With GGA-PBEsol, we obtain for MnCo2Pb [Fm-3m] (+1.5% uniaxial strain along [001], other dimensions held) a mean distance to the nearest neighbour of 2.612 Å, a shortest distance from Co to its first shell of neighbours of 2.612 Å and a longest distance from Co to its first shell of neighbours of 2.612 Å.
Calculations on ferroelectric orthorhombic ZrO2 (+4.5% [010]/[100] shear strain) with HSE yield a mean distance to the nearest neighbour of 2.058 Å, a shortest distance from Zr to its first shell of neighbours of 2.021 Å and a longest distance from Zr to its first shell of neighbours of 2.302 Å.
With HSE, we obtain for YPtP [P-6m2] a volume of 18.8 Å³ per atom.
Calculations on MgCd3SeTe3 [P3m1] with AK13 yield a calculated band gap of 1.87 eV.
With rev-vdW-DF2, we obtain for HfZrSTeSe2 [Pm] ((100) in-plane biaxial strain of -2.25%, no out-of-plane cell relaxation) a calculated band gap of 0.00 eV.
Calculations on Ag2CdSiS2Se2 [C2] (+1.6% axial strain along [010] at fixed cross-section) with GGA-PBEsol yield an electron effective mass of 0.12 electron masses.
With SCAN, we obtain for Zr2TiWSi4 [Pm] ((001) in-plane biaxial strain of +2.25%, no out-of-plane cell relaxation) a density of states within about 0.2 eV of the Fermi level of 0.527 states/eV per atom.
With GGA-PBEsol, we obtain for MnOsCo6Ga4 [I4/mmm] a formation energy of -0.18 eV per atom.
Calculations on Fe3CoPdCu [P3m1] with PBEsol+DMFT yield a calculated band gap of 0.00 eV.
Calculations on Ir2Co3PtAl2 [Pmmm] with GGA-PBEsol yield a formation energy of -0.32 eV per atom.
With PBEsol+D3(BJ), we obtain for Zn2Cd2S2SeTe [C2] a volume of 24.0 Å³ per atom.
Calculations on Hf3Ge2 [P4/mbm] (at 5 gigapascals) with r²SCAN yield a density of states within about 0.2 eV of the Fermi level of 0.609 states/eV per atom.
Calculations on ZrPd6Ga [Amm2] with PET-OMat-S (machine-learned potential) yield a shear modulus (Hill average) of 54.96 GPa, a Young's modulus (Hill average) of 147.4 GPa, a highest zone-centre vibration of the computed cell of 210.9 cm⁻¹, an energy relative to the P4/mmm order of 14.47 meV/atom, a Poisson's ratio (Hill average) of 0.341 and a longitudinal speed of sound in a polycrystal of 4.652 km/s.
With MACE-MPA-0 (machine-learned potential), we obtain for LiBiO3 [R3c] a bulk modulus of 80 GPa.
Calculations on C2N4O4S3 [C2/c] (at 3 gigapascals) with GLLB-SC yield a calculated band gap of 2.42 eV.
With r²SCAN, we obtain for Rb2Cu2TiS4 [P4_2/mcm] (biaxial ε∥ = +0.5%, (001) plane) a hole mass (harmonic mean over directions) of 1.078 m_e, an energy relative to the unstrained cell of 0.222 meV/atom and a mean in-plane stress, positive in tension of 0.409 GPa.